First-principles data

crystal  space group  case  method  result
RhAsTe  Pca21  (100) surface, 9.2 Å film  HSE  surface energy 0.98 J/m²
CaLa2As2  P4/mbm  (100) surface, 8.0 Å film  GGA-PBEsol  work function 3.12 eV